Simulation summary

We ran MS0 on the (11-20) facet of AsB₅P₂Sb₂ (space group #160) (3.4 Å thin film) (remark: doubtful: it includes the strain energy of another functional's geometry) and found that its surface formation energy is 0.91 J/m^2.
We ran PBEsol on Ta substituting for Hf in Hf4SiP (space group P4/mcc) (1 in 16) and found that its energy of substitution is 0.51 eV.
When the (110) facet of Pd₃Ti₂ (space group #63) (17.8 Å thin film) is calculated with HSE06, the density of states within about 0.2 eV of the Fermi energy is 0.532 states/eV per atom.
We ran HISS on Cd₂HgSe₃ (space group #146) and found that its calculated largest gap near EF is 1.293 eV and its calculated highest occupied to lowest unoccupied eigenvalue gap is 1.293 eV.
We ran HSE06 on the (111) facet of Ag₃In₈Zn (space group #221) (11.3 Å thin film) and found that its calculated bandgap energy is 0.00 eV.
We ran WC on an In dopant on a B site (In_B) (site 2 of 2) in Al₂B₃N₅ (space group #119) (16.7% In substitution) and found that its calculated largest gap near EF is 2.460 eV and its calculated highest occupied to lowest unoccupied eigenvalue gap is 2.460 eV.
We ran PBEsol on a Pt dopant on a Rh site (Pt_Rh) in Cu₄RhTa (space group #216) (1 out of 4) and found that its energy of substitution is -0.36 eV.
When a Cd dopant on a Sb site (Cd_Sb) (site 3 of 3) in a sheet of Sb₃ScSe₄Te₂ (1 out of 6) is calculated with r²SCAN, the lattice constant a is 4.030 angstrom, the b lattice parameter is 7.098 angstrom, the vertical distance between the top and bottom atoms is 6.902 angstrom, the avg. dopant–NN distance (6 neighbors) is 2.973 angstrom and the change in the in-plane area per atom is -1.753 %.
When the neutral Y self-interstitial (Yᵢ) in Chevrel-phase Mo₆S₈Y (space group #148) (30-atom supercell) is calculated with r²SCAN, the maximum host-atom displacement is 0.487 angstrom.
When the (001) surface of YbNi4As2 (space group P42/mnm) (9.2 Å film) is calculated with MS1, the density of states within about 0.2 eV of the Fermi energy is 0.837 states/eV per atom.
We ran mBEEF on K2LiRhH6 (space group Fm-3m) and found that its calculated bandgap energy is 3.07 eV.
We ran rMS-RPBEl on a Sn dopant on an Al site (Sn_Al) in Al₂Co₃Si (space group #123) (1 out of 8) (remark: doubtful: it includes the strain energy of another functional's geometry) and found that its energy of substitution is 1.83 eV.
We ran r²SCAN on Zn substituting for Ga (site 1 of 7) in Ga7P2Sb5 (space group Cm) (1 in 21) and found that its lattice constant a is 7.260 angstrom, its b lattice parameter is 4.194 angstrom, its c is 24.23 angstrom, its avg. dopant–NN distance (4 neighbors) is 2.525 angstrom and its per-atom volume change ΔV/V0 is -0.388 %.
We ran BEEF-vdW on the (101) facet of Al₄Ir₅Mo (space group #123) (11.4 Å thin film) and found that its density of states within about 0.2 eV of the Fermi energy is 0.399 states/eV per atom.
When S₂Se₃TeW₃ (space group #8) is calculated with r2SCAN+D3(BJ), the cell volume per atom is 20.5 Å3/atom.
When AlC₂CrTi₄ (space group #187) is calculated with TM, the density of states within about 0.4 eV of the Fermi energy is 0.599 states/eV per atom, the spin polarisation of the electronic states near the Fermi level is 12.76 % and the maximum site-projected spin moment is 2.667 μB.
When the (11-20) surface of LiTiTe2 (space group P-3m1) (9.7 Å film) is calculated with PBEsol, the electron work function is 4.41 eV.
When a Cu dopant on a Ni site (Cu_Ni) (site 3 of 4) in Fe₂MnNi₃ (space group #123) (8.33% Cu substitution) is calculated with r²SCAN, the density of states within about 0.4 eV of the Fermi energy is 0.600 states/eV per atom, the spin polarisation of the electronic states near the Fermi level is -31.48 %, the total magnetization of the cell is 43.14 μB and the maximum site-projected spin moment is 3.433 μB.
We ran PBEsol on a W dopant on a Ti site (W_Ti) in Fe₄InTi (space group #216) (1 out of 4) (remark: doubtful) and found that its energy of substitution is 1.57 eV.
We ran r²SCAN on a neutral Cu interstitial in InGaAl3As5 (space group Cm) (30-atom cell, from the pure elements) and found that its energy of formation is 2.26 eV.
We ran HSE06 on the (11-20) surface of AlBNP (space group P3m1) (6.3 Å film) and found that its calculated smallest direct gap is 2.759 eV.
When a Be dopant on a Ge site (Be_Ge) in Ge₃Hf₅ (space group #193) (1 out of 12) is calculated with BEEF-vdW (remark: doubtful: it includes the strain energy of another functional's geometry), the energy of substitution is 1.41 eV.
When BaCu₂Sb₂Se₆ (space group #2) is calculated with r²SCAN, the calculated largest gap near EF is 0.590 eV and the calculated highest occupied to lowest unoccupied eigenvalue gap is 0.590 eV.
We ran MACE-MPA-0 (machine-learned potential) on a Ga dopant on a Nb site (Ga_Nb) (12-fold site) in B₂Nb₃ (space group #127) (1 out of 18) and found that its energy of substitution is 0.73 eV.